## Ti8O15 (space group P-1)
r2SCAN+U results
heat of formation: -3.27 eV/atom
expt.: formation enthalpy = -7105 kJ/mol (298 K)